Computed values

[r²SCAN+rVV10] bare Cu(111), reaction [C2H5O]* + Hf(OtBu)4 → OtBu* + [C2H5O]Hf(OtBu)3 (Hf(OtBu)4 = tetrakis(tert-butoxo)hafnium) at a full inhibitor layer of ethanol (bound by EtOH → C2H5O* + ½ H2; 4.7 per nm²), less one molecule per cell,, 1.48 nm² cell (remark: not checked against measurements; from a constrained structure, not a true saddle): energy of the transition state with respect to the separated reactants = 0.38 eV, barrier height measured from the adsorbed state = 1.35 eV
[HSE06-D3(BJ)//r²SCAN+rVV10] amorphous MoO3 with 4.1 OH/nm² (model of the native oxide on Mo), reaction [C6H6N]* + HfCl4 → Cl* + [C6H6N]HfCl3 at a full inhibitor layer of aniline (bound by aniline + OH* → C6H6N* + H2O; 2.7 per nm²), supercell area of 1.46 nm² (remark: not checked against measurements; from a constrained structure, not a true saddle; one patch of a glass that a learned potential made; the products lie above the transition state): energy of the transition state with respect to the separated reactants = 0.51 eV
[r²SCAN+rVV10] bare W(110) slab, reaction Mo(cht)(CO)3 → C10H7MoO3* + H* (by C-H scission; Mo(cht)(CO)3 = tricarbonyl(cycloheptatriene)molybdenum) at a full inhibitor layer of bis(dimethylamino)dimethylsilane (bound by SiMe2(NMe2)2 → SiC4H12N* + C2H6N*; 1.3 per nm²), supercell area of 1.48 nm² (remark: not checked against measurements; the inhibitors move aside, over an unknown barrier; the top may be a constrained point on the way into the layer): energy of the transition state with respect to the separated reactants = 0.80 eV, shift of the transition-state energy by the inhibitor, inhibited less uninhibited surface, each at its best site = 6.91 eV
[rev-vdW-DF2//r²SCAN+rVV10] bare Pt(111) slab, reaction Hf(NMe2)4 → C8H23HfN4* + H* (by C-H scission; Hf(NMe2)4 = tetrakis(dimethylamido)hafnium) at a full inhibitor layer of (dimethylamino)trimethylsilane (bound by SiMe3(NMe2) → SiC5H14N* + ½ H2; 1.8 per nm²), supercell area of 1.67 nm² (remark: not checked against measurements; from a constrained structure, not a true saddle): energy of the transition state with respect to the separated reactants = 0.20 eV, barrier height measured from the adsorbed state = 0.82 eV, shift of the transition-state energy by the inhibitor, inhibited less uninhibited surface, each at its best site = 2.96 eV
[ωB97M-V//r²SCAN+rVV10] amorphous Ta2O5 film surface with an areal OH density of 4.7/nm², reaction O-H* + MoO2Cl2 → O-MoO2Cl* + HCl at a full inhibitor layer of acetic acid (bound by AcOH + OH* → C2H3O2* + H2O; 3.9 per nm²), less one molecule per cell,, supercell area of 1.27 nm² (remark: not checked against measurements; from a constrained structure, not a true saddle; one patch of a glass that a learned potential made; the slab has a lower form): energy of the transition state with respect to the separated reactants = -0.37 eV, barrier height measured from the adsorbed state = 1.44 eV, shift of the transition-state energy by the inhibitor, inhibited less uninhibited surface, each at its best site = 0.74 eV
[rev-vdW-DF2 on r²SCAN+rVV10 geometries] amorphous organosilica (SiCOH) with a quarter of its siloxane linkages replaced by Si-CH2-Si (represented by Si32C16O48H32), reaction Si-O + H2 → Si-H + H-O of one molecule with one Si-O bond, a single typical 1.63 Å bond between the attacked Si (bound to 4 O) and the leaving O (bound to 2 Si, bond angle 144°) (remark: barely checked against measurements; the glass is a bond-switching model; probably about 0.2 eV too low, to judge by coupled cluster on molecules): relative TS energy ΔETS (w.r.t. the gas-phase reactant and guest-free glass) = 2.77 eV, reaction barrier measured from the molecule's most stable state beside the bond = 2.88 eV
[r²SCAN on r²SCAN+rVV10 geometries] hydrogenated amorphous silicon carbonitride (SiCN:H) with 39% H (modelled as Si36N22C28H54), reaction Si-C + HF → Si-F + H-C of one molecule with one Si-C bond, at one 1.91 Å bond picked as typical, with the attacked Si bonded to 1 N and 3 C, and the leaving C to 4 Si at angles of 99°, 102° and 108° to the bond (remark: barely checked against measurements; the glass is a bond-switching model; probably about 0.2 eV too low, to judge by coupled cluster on molecules): relative TS energy ΔETS (w.r.t. the gas-phase reactant and guest-free glass) = 1.77 eV, reaction barrier measured from the molecule's most stable state beside the bond = 2.03 eV
[r²SCAN+rVV10] clean TiN(100), reaction Ru(chd)(CO)3 → Ru(chd)(CO)2* + CO* (Ru(chd)(CO)3 = tricarbonyl(1,3-cyclohexadiene)ruthenium) at a full inhibitor layer of butanal (bound by butanal → C4H7O* + ½ H2; 5.6 per nm²), less one molecule per cell,, supercell area of 1.78 nm² (remark: not checked against measurements): energy of the transition state with respect to the separated reactants = 1.15 eV, shift of the transition-state energy by the inhibitor, inhibited less uninhibited surface, each at its best site = 2.08 eV, energy change of reaction from isolated reactants to adsorbed products = 0.67 eV